With DFT (r2SCAN), we obtain for the ruthenium interstitial in 4H-silicon carbide (N↑ − N↓ equivalent to 1 μB at q = +1 and 0 μB at q = 0, higher-lying local minimum at q = 0) (remark: one charge is never the lowest (negative U); this method missed its lab check) a donor level (+1/0) above Ev of 2.18 eV and a donor level (+1/0) below Ec of 0.43 eV.